formula & space group & functional & remark & result \\
\hline
Al$_{4}$PAs$_{3}$ & R3m, rhombohedral & DFT (PBEsol) & - & B$_{0}$ 76 GPa \\
TaPt & P4/mmm, tetragonal & MS0 & - & volume 15.7 A^3/atom \\
Cu$_{2}$MnGeSe$_{4}$ & I$\bar{4}$2m, tetragonal & PET-OMat-S (machine-learned potential) & - & B$_{0}$ 58 GPa \\
ZnGa$_{3}$Al$_{4}$ & Imm2, orthorhombic & DFT (PBEsol) & - & E$_{f}$ 0.05 eV atom⁻¹ \\
NaAuAl$_{2}$Se$_{4}$ & I$\bar{4}$, tetragonal & N12 & - & E$_{f}$ -0.62 eV atom⁻¹ \\
Zn$_{2}$Al$_{2}$S$_{2}$Se$_{3}$ & P$\bar{3}$m1, trigonal & r2SCAN+D3(BJ) & without LO-TO splitting & ω$_{max}$(Γ) 574 cm^-1 \\
K3RbZnAs2 & R3m & DFT (PBEsol) & - & theoretical direct band gap 0.826 eV \\
MgOF & C2/m, monoclinic & AFQMC & - & E$_{coh}$ per atom 4.514 eV atom⁻¹ \\